Simulation summary

We ran HSE06 on r2SCAN geometries on cubic ZnS (F-43m) with I/(I+S) = 3.12% (8.0×10²⁰ cm⁻³) (periodic dopants in charge state q = 0, undoped lattice parameters from r2SCAN, w/o SOC) (remark: not checked against measurements; the sampled k-points may miss some valleys) and found that its Fermi level position above the CBM is 1.029 eV.

We ran hybrid DFT (HSE06) on Ca at the La position paired with Ca at the La position in rhombohedral LaAlO3 (R-3c) (ground-state structure at each charge state q) (remark: rough, as the host's stress is far from linear; the supercell may bias an open shell's anisotropy; not checked against measurements) and found that its change in defect formation energy at -1.5% volumetric strain under hydrostatic deformation, charge state -1, Fermi level at the VBM is -72 meV, its change in defect formation energy at +1.5% volumetric strain under hydrostatic deformation, charge state -1, Fermi level at the VBM is 65 meV, its change in defect formation energy at +2% biaxial strain in the (001) plane for charge state -1, with the Fermi level at the VBM is -8 meV, its change in defect formation energy at -1% strain under uniaxial stress along [100] for charge state -1, most favorable orientation, Fermi level at the VBM is -105 meV and its change in defect formation energy at +1% strain under uniaxial stress along [100] for charge state -1, most favorable orientation, Fermi level at the VBM is -34 meV.

We ran rev-vdW-DF2 on Pd_5/TiO2(110) (rutile, clean surface) (unreacted adsorbed state) (remark: the same calculation in r2SCAN+rVV10 missed its lab check; depends on the slab's thickness) and found that its heaped or upright minus flat-lying energy difference is -0.91 eV.

When V_Ga near the HfO2/GaAs(110) interface (depth 5.0 Å in GaAs from interface 2, the lower (110) GaAs face in contact with HfO2, bonded to 4 As) is calculated with hybrid DFT (HSE06) (remark: one site in one model; the defect moves or rebonds away from this site), the total spin moment in charge state +2 is 1 Bohr magnetons, the d_min(As–As) across the vacancy, q = +2 is 2.49 Å and the Hirshfeld spin moment of the Ga atom carrying the most spin, charge state +2 is 0.33 Bohr magnetons.

When ligand exchange between [MoO2(C2H2O4)(C2O4)(OH)]⁻ and C2H2O4 yielding [MoO2(C2HO4)(C2H2O4)(C2O4)]⁻ and H2O in aqueous solution (ligand, in any protonation state: oxalate) is calculated with r2SCAN-D4/SMD//B3LYP-D4 with 12 explicit outer waters (remark: not checked against measurements, and ωB97M-V/SMD's mean absolute error on binding constants is 2.5 log units), the logarithmic equilibrium constant log K at 25 °C is -3.4.

We ran PBEsol on r2SCAN geometries on In at the Zr position in ZrC (Fm-3m) (remark: not checked against measurements) and found that its solution energy of In relative to bulk In and bulk Zr is 6.09 eV.

When the second transition state for Ga–O bond cleavage in GaCl2(H2O)-OGa(OH)2(H2O) (Ga2O3 cluster model) by HF in aqueous solution (3 further explicit waters, etchant at 1 mol/L, a path on which the metal first binds the new group; at this point: Ga-O breaks) is calculated with B3LYP-D4/C-PCM, the d(Ga–O) for the bond to the leaving group is 2.908 Å and the unsigned wavenumber of the imaginary mode is 63 cm⁻¹.

We ran HSE06 on r2SCAN+rVV10 geometries on an α-In2Se3-type monolayer of GaInSeTe2 (Te-Ga-Se-In-Te from the bottom) (relaxed from a polar start, fourfold metal below and sixfold above) (remark: not checked against measurements) and found that its Γ-point valence band edge referenced to the upper vacuum level is -5.782 eV and its Γ-point CB edge position vs. top vacuum level is -4.747 eV.

We ran rev-vdW-DF2 on cyclo[CHCHCHCHCHCHCHCH]* + * → cyclo[CCHCHCHCHCHCHCH]* + H* on Al/Cu-terminated CuAl(001) of the η2 phase, Miller indices referred to axes with b < c < a (remark: a much lower path may exist) and found that its C-H bond length in the transition state (breaking bond) is 1.50 Å, its rigid-slab imaginary frequency at the first-order saddle point, given as a positive number is 1114 cm⁻¹, its net QTAIM charge on the adsorbate in the transition state is -1.76 e and its zero-point energy correction to the forward activation energy is -0.23 eV.

We ran r2SCAN+rVV10 on the reaction Si-C + H2S → Si-SH + H-C of one molecule with one Si-C bond in SiOCN glass (H atomic fraction 11%, model stoichiometry Si40O40N18C10H14) (d(Si–C) = 1.98 Å, bond selected for a low-lying TS and product, attacked Si bonded to 2 O + 1 N + 1 C, leaving C bonded to 2 H + 2 Si, angles 97°, 109°, 140° to the bond) (remark: barely checked against measurements; the glass is a bond-switching model; probably about 0.2 eV too low, to judge by coupled cluster on molecules) and found that its ETS − E(lowest state of the molecule beside the bond) is 1.04 eV.

We ran rev-vdW-DF2 on CCCHCHCO on Ir(100) and found that its q_Bader(ads) is -0.67 e, its adsorbate-induced work function change, one adsorbate per 1.19 nm² is -0.19 eV and its wavenumber of the stiffest harmonic adsorbate mode is 3038 cm⁻¹.

We ran LAK ΔSCF on r2SCAN geometries on a Ga atom (with a share of the trapped electrons; neighbours O at 1.89, 1.90 and 1.97 Å; nearest metal Zn at 2.56 Å; 1.52 Å from the defect) at an O vacancy (charge 0; the missing O was bonded to 1 Ga and 2 Zn; nearest metals Ga at 1.5 Å, Zn at 1.8 Å, Zn at 2.1 Å, Ga at 2.8 Å and Ga at 3.3 Å) in amorphous Ga-Zn mixed oxide with a molar Ga-to-Zn ratio of 1:1 (remark: not checked against measurements; a learned potential made the glass) and found that its core-electron binding energy shift ΔCEBE of Ga 2p from the Ga mean in the defect-free film is -0.27 eV.